Simulation summary

HSE06 hybrid DFT gives FeIn3 intermetallic [P4_2/mnm, #136] (remark: doubtful: a missing or small moment may come from starting with too little spin, or none) a calculated bandgap of 0.5 eV.